DFT results

| formula | symmetry | system | functional | remark | result |
|---|---|---|---|---|---|
| LaPtAuCd2 | P4/nmm | - | GGA-PBEsol | - | density 11.37 g/cm³; mean distance to the nearest neighbour 2.818 Å; lattice constant a 4.100 Å; lattice constant c 13.13 Å; mean distance from the Cd site to its first shell of neighbours 2.804 Å |
| Cu8 V1 | I4/mmm | +4.5% uniaxial strain along [001] | HSE | not the ground state | magnetic moment 0.33 μB per atom |
| C1 Cl6 In4 O1 | R3m | - | MS1 | - | electron effective mass 1.27 electron masses |
| Li2UO3 | C2/m | - | SevenNet-0 (machine-learned potential) | - | volume 12.0 Å³ per atom |
| Ag8 Pb1 | I4/mmm | - | LAK | - | density of states within about 0.2 eV of the Fermi level 0.215 states/eV per atom |
| ordered Cd0.4Zn0.6Se0.6Te0.4 | R3m | at 1.5 GPa | HSE | - | change in volume -2.754 % |
| Hg3Zn2Te5 | Cm | - | Stillinger-Weber (force field) | without LO-TO splitting | highest zone-center phonon 263 cm⁻¹ |
| As1 Ca1 Rh1 | P213 | - | r²SCAN | - | density 5.608 g/cm³; mean distance to the nearest neighbour 2.592 Å; lattice constant a 6.367 Å; mean distance from the Ca site to its 8 nearest neighbours 3.195 Å |
| In1 Sc1 Y1 Zn1 | P42/mmc | - | HSE | - | theoretical band gap 0.00 eV |
| C12H16NiO2S8 | P-1 | - | TM | doubtful | hole mass (harmonic mean over directions) 1.712 m_e |
| Ca1 N1 O2 Ta1 | P4mm | - | r²SCAN | doubtful | hole mass (harmonic mean over directions) 0.753 m_e |
| Al3 Hf3 Ni2 Rh1 | P-62m | - | r²SCAN | - | density 9.660 g/cm³; mean distance to the nearest neighbour 2.592 Å; lattice constant a 6.801 Å; lattice constant c 3.590 Å; mean distance from the Ni site to its 9 nearest neighbours 2.671 Å |